Computed values

Within HSE06, B2 IrAl (Pm-3m) is found to have a calculated band gap of 0.00 eV. Within r²SCAN, L12 AgPd3 is found to have a lowest zone-centre optic mode frequency (negative when imaginary) of 137.6 1/cm, an e-ph coupling constant of 0.270 and an electronic mean free path ℓ at 300 K of 19.96 nm.